crystal, space group, system, functional, "nearest-neighbour La–O distance, charge state +1 [angstrom]", "off-center distance of the La dopant, charge state +1 [angstrom]"
orthorhombic MgZnO2, Pmc2_1, "La replacing Mg (LaMg), atomically ordered alloy", DFT-r2SCAN, 2.24, 0.03